## reactant complex of the gas-phase protolysis MoH2Cp2 + HI → MoHCp2I + H2, S = 0
PW6B95-D3(BJ)//ωB97X-D3(BJ) results
remark: not checked against measurements
relative enthalpy at 298 K (vs. separated reactants): -31.4 kJ/mol

## gaseous ZnMe(iBu), name: isobutyl(methyl)zinc
binary-encounter-Bethe (BEB) theory on Hartree-Fock orbitals with an ωB97M-V threshold results
remark: not checked against measurements
maximum total electron-impact ionization cross section: 16.6 Å²
peak position of the electron-impact ionization cross section: 76 eV